Computed values

According to rev-vdW-DF2//r²SCAN+rVV10, the reaction O-SiH2Me* + O3 → O-SiHMe(OOOH)* (oxidant's insertion; following O-H* + SiH3Me → O-SiH2Me* + H2; the grafted Si is bonded to one O of the surface) on α-cristobalite SiO2(101) with 4.9 single silanols per nm² (1.63 nm² cell) (remark: not checked against measurements; its electronic state is in doubt; one determinant describes ozone poorly) has an energy barrier measured from the adsorbed state of 0.17 eV, a ΔE‡ measured from the infinitely separated reactants of -0.13 eV, an activation energy of the reverse reaction of 3.16 eV and an energetic span of the reaction path (largest rise from any state to a later one) of 0.17 eV.
At the r²SCAN+rVV10 level, the etch step ClF(g) → Cl (on the site's neighbour Si and a further Si) + F (on the site's own Si), with the surface's Si-Si parted, and Si-Cl formed (the first reaction of ClF near the Si-Si dimer bond of (*Si)2(*SiCl)SiCl) on Si(100)-(2×1), with one Cl on each dimer atom (1.18 nm² cell) (remark: this method missed its lab check on barriers; a state is metallic, and so sensitive to the k-mesh; another bond may react more easily) shows an activation energy E_a with respect to the adsorbed reactant state of 0.56 eV, a transition-state energy minus the sum of the isolated reactant energies of 0.35 eV and an overall E_a (max. rise from any state to a later state) of 0.56 eV.